| Crystal | Space group | Functional | Calculated bandgap energy [eV] |
|---|---|---|---|
| HfScZn2 | Fm-3m | vdW-DF3-opt1 | 0.0 |